Crystal	Symmetry	Case	expt.	Functional	Result
Hf3Zr2In3	Immm	-	-	r²SCAN	theoretical density 10.07 g/cc; mean nearest-neighbour (NN) spacing 3.075 angstrom; unit-cell parameter a 4.330 angstrom; b lattice parameter 4.364 angstrom; c-axis lattice parameter 18.53 angstrom; mean distance between the zirconium site and the 12 closest atoms 3.151 angstrom
SrZn4Sb4	I4/m	-	-	PBEsol	theoretical density 6.762 g/cc; mean nearest-neighbour (NN) spacing 2.812 angstrom; unit-cell parameter a 8.877 angstrom; c-axis lattice parameter 5.212 angstrom; mean distance between the zinc site and the 4 closest atoms 2.787 angstrom
Pt4Ag3Sn	I4/mmm	-	-	r²SCAN	theoretical density 15.42 g/cc; mean nearest-neighbour (NN) spacing 2.807 angstrom; unit-cell parameter a 4.138 angstrom; c-axis lattice parameter 15.38 angstrom; mean distance between the silver site and the 12 closest atoms 2.865 angstrom
Na4Y2ScInS8	C2/m	-	-	r²SCAN	theoretical density 3.300 g/cc; mean nearest-neighbour (NN) spacing 2.714 angstrom; unit-cell parameter a 13.43 angstrom; b lattice parameter 7.777 angstrom; c-axis lattice parameter 7.977 angstrom; ∠(a, c) of the conventional cell 124.0 °
Fe6AlSi	P-6m2	-	-	PBEsol	theoretical density 7.244 g/cc; mean nearest-neighbour (NN) spacing 2.466 angstrom; unit-cell parameter a 5.023 angstrom; c-axis lattice parameter 4.093 angstrom; mean distance between the aluminum site and the 12 closest atoms 2.523 angstrom
AgAlPbO4	I-4	-	-	r²SCAN	theoretical density 5.816 g/cc; mean nearest-neighbour (NN) spacing 1.942 angstrom; unit-cell parameter a 5.042 angstrom; c-axis lattice parameter 27.36 angstrom; mean distance between the lead site and the 4 closest atoms 2.093 angstrom
NbSe	Cmcm	-	-	r²SCAN	theoretical density 8.013 g/cc; mean nearest-neighbour (NN) spacing 2.641 angstrom; unit-cell parameter a 3.427 angstrom; b lattice parameter 5.944 angstrom; c-axis lattice parameter 6.994 angstrom; mean distance between the niobium site and the 6 closest atoms 2.642 angstrom
CaAl2Bi2	P63/mmc	-	-	r²SCAN	theoretical density 5.591 g/cc; mean nearest-neighbour (NN) spacing 2.804 angstrom; unit-cell parameter a 4.407 angstrom; c-axis lattice parameter 18.08 angstrom; mean distance between the aluminum site and the 4 closest atoms 2.740 angstrom
TaCo2Al	Fm-3m	ε_biax = -0.5% in the (001) plane	-	PBEsol	theoretical density 10.59 g/cc; mean nearest-neighbour (NN) spacing 2.551 angstrom; shortest center-to-vertex distance in the Co coordination polyhedron 2.551 angstrom; largest Co–ligand distance in the first coordination shell 2.551 angstrom; lattice strain perpendicular to the (001) planes 0.527 %
BaSnO3	R-3	-	BaSnO3 (Pm-3m): density 7.238 g/cm³	r²SCAN	theoretical density 6.225 g/cc; mean nearest-neighbour (NN) spacing 2.178 angstrom; unit-cell parameter a 5.699 angstrom; c-axis lattice parameter 17.30 angstrom; mean distance between the barium site and the 6 closest atoms 2.717 angstrom
MgZn3Se2Te2	Pmm2	-	-	PBEsol	theoretical density 5.026 g/cc; mean nearest-neighbour (NN) spacing 2.540 angstrom; unit-cell parameter a 4.188 angstrom; b lattice parameter 4.212 angstrom; c-axis lattice parameter 11.87 angstrom; mean distance between the magnesium site and the 4 closest atoms 2.660 angstrom
In4B2P5As	P3m1	-	-	r²SCAN	theoretical density 4.595 g/cc; mean nearest-neighbour (NN) spacing 2.293 angstrom; unit-cell parameter a 3.895 angstrom; c-axis lattice parameter 19.55 angstrom; mean distance between the boron site and the 4 closest atoms 2.243 angstrom
InGa3PBi3	Pmm2	-	-	r²SCAN	theoretical density 6.779 g/cc; mean nearest-neighbour (NN) spacing 2.608 angstrom; unit-cell parameter a 4.363 angstrom; b lattice parameter 8.879 angstrom; c-axis lattice parameter 6.209 angstrom; mean distance between the bismuth site and the 4 closest atoms 2.786 angstrom
SrCaTi2O6	I-42m	-	-	r²SCAN	theoretical density 4.567 g/cc; mean nearest-neighbour (NN) spacing 2.069 angstrom; unit-cell parameter a 5.443 angstrom; c-axis lattice parameter 7.842 angstrom; mean distance between the titanium site and the 6 closest atoms 1.957 angstrom
Hg2Mg2S3Te	P4mm	-	-	r²SCAN	theoretical density 6.141 g/cc; mean nearest-neighbour (NN) spacing 2.594 angstrom; unit-cell parameter a 3.778 angstrom; c-axis lattice parameter 12.76 angstrom; average Mg-site bond length (first coordination sphere) 2.681 angstrom
ScRuC2	P4/nmm	-	-	PBEsol	theoretical density 6.142 g/cc; mean nearest-neighbour (NN) spacing 1.768 angstrom; unit-cell parameter a 3.555 angstrom; c-axis lattice parameter 7.275 angstrom; mean distance between the ruthenium site and the 4 closest atoms 2.122 angstrom